Simulation summary

At the LDA level, a sheet of GeAsSe shows an E_vac − E_VBM of 5.86 eV.
According to PBEsol, a sheet of WMoSe4 has an E_vac − E_VBM of 5.25 eV.